C2HfN2Nb3 (Cm), neutral C vacancy (next to 2 Hf and 4 Nb), 32-atom supercell; DFT (r2SCAN); DOS within ~0.4 eV of EF: 0.385 states/eV per atom
As12LaOs4 (Im-3), neutral antisite As on the Os sublattice, 34-atom supercell; optB88-vdW; DOS within ~0.4 eV of EF: 0.210 states/eV per atom